Calculated properties

With r2SCAN, we obtain for Fe2InB2 (Cmmm) (on the lattice of Fe2AlB2) a nearest-neighbor distance averaged over all atoms of 1.960 Å and an average nearest-neighbor distance at the 2-coordinate In site of 2.298 Å.
Calculations on orthorhombic B4 Mo3 Ti1 (#25) (using the TiNb3B4 cell parameters) with r2SCAN yield a nearest-neighbor distance averaged over all atoms of 2.129 Å and an average nearest-neighbor distance at the 7-coordinate Mo site of 2.424 Å.